{"formula": "RbOsF6", "sg": "R-3", "xc": "r2SCAN", "net spin moment [μB/atom]": 0.00}
{"formula": "VW2MoB6", "sg": "Amm2", "xc": "r2SCAN", "heat of formation [eV per atom]": -0.46}
{"formula": "K15Gd2Bi3", "sg": "P-3m1", "xc": "r2SCAN", "net spin moment [μB/atom]": 0.71}
{"formula": "KBaBi", "sg": "Pnma", "xc": "r2SCAN+rVV10", "atomic volume [Å3/atom]": 42.1}
{"formula": "U3Ni3Bi4", "sg": "I-43d", "xc": "r2SCAN", "maximum atomic magnetic moment μ_max [μB]": 2.20}
{"formula": "EuB2O2F4", "sg": "C2", "xc": "r2SCAN", "remark": "the magnetic order is undecided", "maximum atomic magnetic moment μ_max [μB]": 6.77, "J_s [T]": 0.80, "energy change from FM to the most stable non-FM ordering [meV per magnetic atom]": 0.0}
{"formula": "Rb2SrWO5", "sg": "Cmcm", "xc": "r2SCAN", "net spin moment [μB/atom]": 0.00}
{"formula": "Be3Ga2B2S9", "sg": "Cc", "xc": "r2SCAN", "heat of formation [eV per atom]": -0.83}